DFT results

| formula | space group | system | functional | remark | result |
|---|---|---|---|---|---|
| orthorhombic MgSiN2 | Pna2_1 | selenium dopant on a nitrogen site (SeN) (site 2 of 2), 3.12% Se | HSE06 | doubtful: the result may have an error that comes from the set-up or the analysis | mean distance from the doped site to its 2 nearest neighbours 2.323 Å |
| Ba2RuFeO6 | Fm-3m | S substituting for O, 1 in 24 | PBEsol | not the ground state; doubtful | mean distance from the doped site to its 2 nearest neighbours 2.214 Å; change in volume per atom 3.435 % |
| Fr2LiYAt6 | I4/mmm | tellurium dopant on an astatine site (TeAt), 1 in 18 | r2SCAN | - | mean distance from the doped site to its 2 nearest neighbours 2.923 Å; change in volume per atom -0.642 % |
| CuC2N3 | Cmcm | scandium dopant on a copper site (ScCu), 1 in 6 | r2SCAN+D3(BJ) | - | mean distance from the doped site to its 2 nearest neighbours 2.149 Å; change in volume per atom -10.09 % |
| KAsSe2 | Cc | Cl substituting for Se (site 2 of 4), 1 in 16 | PBEsol | doubtful: the result may have an error that comes from the set-up or the analysis | mean distance from the doped site to its 2 nearest neighbours 2.756 Å |
| SrFeGa4 | Pmma | silicon dopant on a gallium site (SiGa) (4-fold site), 1 in 16 | r2SCAN | doubtful: a label or description may not fit the structure that was computed | mean distance from the doped site to its 2 nearest neighbours 2.172 Å |
| Sc3Co2Al4 | P-6 | Sn substituting for Al (8-fold site), 1 in 12 | r2SCAN | doubtful: the cells may be in different spin or electronic states, so their differences needn't come from the stated change | mean distance from the doped site to its 2 nearest neighbours 2.652 Å |
| Ga2Te5 | I4/m | Ir substituting for Te (3-fold site), 1 in 20 | r2SCAN | - | mean distance from the doped site to its 2 nearest neighbours 2.455 Å; change in volume per atom -5.339 % |